Computed values

## Ge, Mn interstitial
r2SCAN with HSE06 band edges results
remark: an unsure finite-size correction; a lower state may be missing; a charge may not be stable; such peaks were too low in GaN; this method missed its lab check on levels
vertical emission energy for radiative electron capture by the +2 state: 0.40 eV

## monoclinic HfO2, Li interstitial, net magnetization 0 μB (q = +1), 1 μB (q = 0)
DD-r2SCAN results
remark: one charge is never the lowest (negative U); the host also self-traps holes; such values missed their lab check
vertical optical emission energy, defect to valence band, charge 0 before capture: 4.85 eV

## amorphous SiO2 slab with an areal density of 4.1 OH per nm², etch step (*O)3SiF + H2O(g) → (*O)2SiF(OH) + *OH (H2O breaking the Si-O back bond), initial bond lengths at one Si site: Si–F 1.59 Å, Si–O 1.60, 1.63, 1.63 Å, cell area 1.45 nm²
transition-state theory on rev-vdW-DF2//r2SCAN+rVV10 results
remark: r2SCAN+rVV10 missed its lab check on barriers; one patch of a glass that a learned potential made; one site of one small amorphous model; the reference surface relaxed to a lower form; the surface is metastable, as it has a lower form
log10 of the rate per empty site in s⁻¹ for gas-phase reactant at 1 Torr crossing the barrier at 250 °C: -5.1
log10 of the rate per empty site in s⁻¹ for gas-phase reactant at 1 Torr crossing the barrier at 600 °C: -2.5
log10(k/s⁻¹) from the adsorbed state at 25 °C: -10.1
log10(k/s⁻¹) from the adsorbed state at 250 °C: -0.8
log10(k/s⁻¹) from the adsorbed state at 600 °C: 4.2

## (0001)-oriented β-Si3N4 with 6.0 NH2 and 6.0 NH surface species per nm², band of the skeletal bend at CH bonded to two C and Hf (mixed with the skeletal bend at Hf bonded to five C and three N; bend of CH bonded to two C and Hf; the higher in wavenumber of 2 such; 2 modes per cell) at the reacting site after the step N-H* + HfCp(NMe2)3 → N-Hf(C5H5)(NMe2)2* + HNMe2, in-plane cell area of 1.5 nm²
r2SCAN+rVV10 results
remark: not checked against measurements; the product may have lower forms
infrared intensity per cell for polarization perpendicular to the surface: 0.1 km/mol

## O interstitial in amorphous InGaZnO4 (cooling rate 270 K/ps), at a site where it rests at charge 0 as a peroxide ion, with O bonded to Ga at 1.84 Å, Zn at 2.01 Å, and O bonded to In at 2.13 Å
HISS results
remark: a learned potential made the glass; not checked against measurements, and a related check on crystals missed; a single hole may be bound too weakly; one site in one model; a lower form of another sort isn't counted
effective electron correlation energy (U): -0.33 eV

## Cu in Fm-3m, cubic, complex formed by two interstitial boron atoms, 108-site cell, pair separation 4.29 Å, no common host neighbours, 6 Cu neighbours per B
r²SCAN results
relaxation volume difference ΔΩ_rel (pair minus sum of isolated defects): -0.1 Å3
maximum host-atom displacement: 0.19 Å
Bader charge on B: -0.25 e
d_min(B-Cu): 1.94 Å

## Ta4 cluster on Ru(0001), minimum-energy configuration found, non-reacted with the surface
GGA-PBEsol results
remark: the same calculation in r2SCAN+rVV10 missed its lab check
Eb = [n E_adatom/slab − E_cluster/slab − (n − 1) E_slab]/n: -0.11 eV
E_detach (one atom to an isolated adatom): -0.19 eV
energy per atom relative to the bulk metal: 0.41 eV
E_bind per atom, free-atom reference (positive = stable): 8.52 eV
E_frag (2 + 2 atoms, fragments adsorbed): -0.05 eV

## bare GaN(10-10), surface Ga atom (bonded to 3 N, and to O of the adsorbate; 0.1 Å above the adsorbate-free surface's top heavy atom) beside reacted EtOH (split into C2H5O (on Ga) and H (on N)), coverage 1.01 per nm²
HSE06 ΔSCF on r2SCAN+rVV10 geometries results
remark: its lab check passed, but had no case like this; other products may be lower
ΔEB(Ga 2p3/2) relative to the substrate line: 0.21 eV

## HF2⁻-induced Si–O scission of Si(NH2)2(OH)-OSiH3 (SiON cluster model) in water, associative pathway, 3 additional explicit waters, etchant concentration 1 mol/L
r2SCAN-D4/SMD//B3LYP-D4 results
remark: this method missed its lab check; the change with temperature is unreliable; probably overstates the barrier, as another protonated group would leave first
common logarithm of the transition-state theory (TST) rate per bond per second in 1 molar etchant at 80 °C: 2.0

## otherwise Cl-saturated Si(001)(2×1), reaction GeH2(g) → GeH2* (addition to dangling bonds; the Ge atom bridges the two sites) at the two atoms of one dimer (bare Ge and bare Ge), A = 2.36 nm² per surface cell
r2SCAN+rVV10 results
remark: this method missed its lab check on barriers; no saddle was found
activation barrier from the start of the path: 0.00 eV

## amorphous Al2O3 with 7.2 OH per 100 Å² of surface, butanal adsorbed, A = 1.11 nm² per cell
r2SCAN+rVV10 results
remark: includes a surface proton's move; one patch of a glass that a learned potential made; the slab has a lower form
shortest O–Al distance between the molecule and the surface (O in the molecule, Al in the surface): 1.99 Å
net charge of the adsorbed molecule by Bader charge analysis: 0.00 e

## gaseous Te(OEt)2, name: diethoxotellurium
binary-encounter-Bethe (BEB) theory on Hartree-Fock orbitals with an ωB97M-V threshold results
remark: not checked against measurements
electron-impact total ionization cross section (TICS) at 10 eV: 0.565 Å²
electron-impact total ionization cross section (TICS) at 12 eV: 1.16 Å²
electron-impact total ionization cross section (TICS) at 15 eV: 2.69 Å²
electron-impact total ionization cross section (TICS) at 20 eV: 6.35 Å²
electron-impact total ionization cross section (TICS) at 30 eV: 12.0 Å²
electron-impact total ionization cross section (TICS) at 50 eV: 16.9 Å²

## Si, substitutional S impurity, +2 charge state, excluding phonon scattering by free carriers
r2SCAN + T-matrix and Boltzmann transport results
remark: this method missed its lab check on dopants that give free carriers
n_defect for a 10% reduction in κL at 300 K: 2.8e+19 cm⁻³
n_defect for a 50% reduction in κL at 300 K: 5e+20 cm⁻³

## gaseous tetrakis(diethylamido)zirconium (Zr(NEt2)4), N atom (bonded to 2 C and Zr; one of 4 alike), isolated molecule
r2SCAN+rVV10 results
N-C bond distance: 1.45 Å
N-Zr bond distance: 2.06 Å

## SrTiO3 (perovskite, 8 f.u. cell, 1 Y in place of Sr, 1 Al in place of Ti), single stress-free SQS cell, P1, axes apc ≤ bpc ≤ cpc
GGA-PBEsol results
remark: not checked against measurements; omits the quantum motion that keeps real SrTiO3 non-polar; includes local shifts around the defects
mean polar off-centring of titanium along the a axis: 0.021 Å
mean polar displacement Δ_Ti along b: 0.037 Å
average Ti polar off-centering along c: 0.055 Å

## bare Mo(110), bis(acetylacetonato)dioxomolybdenum adsorbed on a full inhibitor layer of acetylacetone (enol) (bound by Hacac → C5H7O2* + ½ H2; 3.3 per nm²), 1.54 nm² cell, gas at 10 Pa
transition-state theory on r2SCAN+rVV10 results
remark: not checked against measurements; with estimated vibrations
log10 θ_mol,eq (fractional, non-reactive) at 250 °C: -7.0

## bare (0001)-oriented cobalt surface, ordered monolayer of the carboxylic acid C5H10O2 (R-COOH → RCOO* + ½ H2, R = butyl)
r2SCAN+rVV10 on rev-vdW-DF2 geometries results
remark: not checked against measurements; a small difference, which magnifies errors
differential reaction energy per molecule from 3.81 to 4.76 molecules/nm² (negative = favorable): -1.4 eV
differential reaction energy per molecule from 4.76 to 5.44 molecules/nm² (negative = favorable): -1.0 eV

## Si atom dissolved interstitially in amorphous Ti35Al15N50, seeded in the largest open-volume sites and relaxed, site-averaged
r²SCAN results
remark: a learned potential made the glass
electrons lost by Si at the lowest-barrier hop's transition state (Bader analysis): 1.39 e
Bader volume of Si at the transition state of the easiest hop: 11.5 Å3
Si magnetic moment at the saddle point of the easiest hop: 0.0 μ_B
minimum Si–neighbour separation at the saddle point of the most facile hop: 1.79 Å

## ZrS2 on H-MoTe2 (antiparallel heterobilayer, AbA BaC stacking), stacking listed bottom to top, anions in uppercase, layers strained to a common in-plane lattice constant
HSE06-D3(BJ) on r2SCAN+rVV10 geometries results
remark: not checked against measurements
potential step (top vacuum minus bottom vacuum): -78.0 mV

## amorphous indium-zinc oxide (1:1 In:Zn), Zn atom (bonded to 4 O; 2.64 Å from the defect) at interstitial H (charge -1; as H on metal; nearest metals Zn at 1.6 Å, In at 2.1 Å, In at 2.3 Å, Zn at 2.6 Å and Zn at 3.1 Å)
r²SCAN results
remark: not checked against measurements; a learned potential made the glass; usually not the lowest form at this charge; includes a lasting rearrangement of the glass; without the cell's charged background, about 0.2 eV higher per unit of positive charge; with the core hole its sign may differ
Zn 1s XPS binding energy shift (initial-state approximation) referenced to the mean of all Zn sites in the defect-free film: 0.17 eV
change in the atom's initial-state Zn 1s binding energy on introducing the defect: 0.36 eV

## HfO2/SiO2 on Si(001) (model 2), Si atom (bonded to 2 O at 1.63 to 1.64 Å and 2 Si at 2.34 to 2.37 Å; 0.5 Å into the Si from the Si/SiO2 interface at the channel's lower face) in a stack
r2SCAN ΔSCF on HSE06 geometries results
remark: atoms' shifts narrowly missed their lab check; one small model of the interface; the frozen core made Si's shifts 12% too large in test molecules
core-level shift (CLS) of Si 2p from its mean binding energy at interior sites of the silicon layer: 1.76 eV

## bare Ru(0001) vs. methylated amorphous SiO2 standing in for SiOCH, σ(Si-CH3) = 2.8 nm⁻², σ(OH) = 1.4 nm⁻², initial uptake of bis(ethylcyclopentadienyl)ruthenium after the inhibitor 1-hexyne (100 Pa; a full layer wherever it stays), p_precursor = 10 Pa
transition-state theory on rev-vdW-DF2//r2SCAN+rVV10 (no better than guessing on published processes) results
remark: this method missed its lab check on sticking probabilities; first steps on ideal surfaces, not a film's selectivity; one patch of a glass that a learned potential made; the slab may have a lower form; this approach missed its lab check on selectivity; uptake on Ru(0001) is rough; uptake on SiOCH may be too high
log10 of the uptake rate ratio of Ru(0001) to SiOCH at 250 °C: -35.0
log10 of the uptake rate ratio of Ru(0001) to SiOCH at 350 °C: -30.1

## iridium silicide IrSi in Pnma, orthorhombic, free-standing wire, 0.62 nm across and running along [100],, modeled as a periodic Ir6Si6 cell of 12 atoms
r²SCAN results
remark: not checked against measurements; magnetic here, unlike the bulk, perhaps spuriously
energy ΔE above the bulk crystalline phase (T = 0 K): 1.314 eV per atom
effective surface energy γ_eff at 0 K (excess energy per nominal area): 2.32 J m⁻²

## freestanding (001)-oriented antipolar Pbca Hf0.5Zr0.5O2 thin film with a thickness of 6 cation layers, clean film at a biaxial strain of +3%, Hf planes alternating with Zr planes, indexed to a 10.0 × 5.2 × 5.1 Å bulk cell
r2SCAN+rVV10 results
remark: the same calculation in HSE06 missed its lab check; the k-mesh can miss a band edge
ionization energy from the bulk VBM averaged over both surfaces: 8.19 eV

## p(2×2)-O/Ir(111) (0.25 ML, fcc hollow), Si atom (in HISi; bonded to H and I, and to O and Ir of the surface) of reacted SiH2I2 (split into HISi (on Ir and O), OH (with O from the slab, with no bond to the surface) and I (on Ir)), coverage = 0.98/nm2
r2SCAN ΔSCF on r2SCAN+rVV10 geometries results
remark: not checked against measurements; other products may be lower
binding-energy shift ΔEB of the Si 2p3/2 level from that of Si bound to 2 H and 2 I in gaseous SiH2I2 after addition of the adsorbate-free surface's work function φ: -1.97 eV
Si 2p3/2 core-level shift excluding final-state screening (vs. Si coordinated to 2 H and 2 I in SiH2I2 gas, adsorbate-free substrate work function added): 0.23 eV
final-state (screening) part of the Si 2p3/2 shift (relative to Si bonded to 2 H and 2 I in gaseous SiH2I2, after adding the adsorbate-free surface's work function): -2.20 eV

## amorphous oxide with a metal composition of In:Ga:Zn = 1:1:2, Zn atom (neighbours O at 1.91, 1.95, 2.00 and 2.05 Å; nearest metal Zn at 3.00 Å), pristine structure from quench run 5
HSE06 ΔSCF on r2SCAN geometries results
remark: not checked against measurements; a learned potential made the glass
Zn 2p core-level binding energy shift relative to the Zn average in the defect-free film: -0.20 eV

## N on O's site in a stack of orthorhombic Hf0.5Zr0.5O2 between W(001) electrodes with 6.0 more O per nm², in the electrode's outer plane at interface 1, at a site bonded to 1 W + 2 Zr, 7.5×10¹³ per cm²
LAK results
remark: one site in one model; the defect moves or rebonds away from this site; includes another atom's leaving its site
Bader charge of the N atom: -1.58 e

## substrate-free Hf0.5Zr0.5O2 film with a thickness of 6 cation layers, cut parallel to the (100) plane of the polar Pca21 crystal, polar axis c, Hf and Zr in alternate planes, 1×2 cell, bare, doped with 1 Ge for Hf per 51 Å² cell, dopants in the middle layers
LDA on r2SCAN+rVV10 geometries results
remark: not checked against measurements; includes the doped film's leaving its phase
ΔE_sol(Ge) (rutile GeO2 in, monoclinic HfO2 out): 0.022 eV per Ge

## substrate-free ZrO2 film with a thickness of 4 cation layers, cut parallel to the (001) plane of the polar Pca21 crystal, c-axis polarization, per 27 Å² cell: 1 extra OH⁻ on the positive side, 1 extra H⁺ on the negative side
LDA on r2SCAN+rVV10 geometries results
remark: not checked against measurements
specific surface energy (mean of both faces, relative to the crystal and free H2O at 0 K): 1.24 J m⁻²
relative energy (references: bulk monoclinic P21/c and free H2O, 0 K): 557.7 meV per cation
energy of the parent bulk crystal relative to the bulk monoclinic (P21/c) phase: 40.1 meV per cation

## F_i in a-In-Zn-O (In:Zn = 1:2), site occupied as fluoride at defect charge -1, Zn cations 1.98, 2.10 and 2.24 Å from F, electron chemical potential at the CBM, ½F2 reference state
HSE results
remark: a learned potential made the glass; not checked against measurements; one site in one model; includes a lasting rearrangement of the glass
energy required to form the defect in charge state -1: -2.55 eV

## Rh, B interstitial migration, path: the lowest for long-range travel
r²SCAN results
remark: the same calculation in PBEsol missed its lab check
minimum eigenvalue of ΔPij = Pij(saddle) − ⟨Pij(ground state)⟩, averaged over orientations, P being the elastic dipole tensor (positive for expansion): -1.0 eV
middle principal value of the elastic dipole difference between the transition state and the orientational average of the ground state, positive for expansion: 8.9 eV
max. principal value of the migration dipole tensor, transition state minus orientational average of the ground state (> 0 for expansion): 8.9 eV

## amorphous SiO2 network averaging 1/6 OH group per Si atom (model stoichiometry Si36O75H6), reaction Si-OH + H2 → Si-H + H2O of one molecule with one Si-OH bond, at one 1.6 Å bond selected for low product energy, attacked Si coordinated by 4 O, leaving O by 1 H and 1 Si, Si–O–H angle 118°
PBE0-D3(BJ) on r2SCAN+rVV10 geometries results
remark: not checked against measurements; the glass is a bond-switching model
E(pre-reaction complex) − E(empty glass) − E(free molecule): -0.15 eV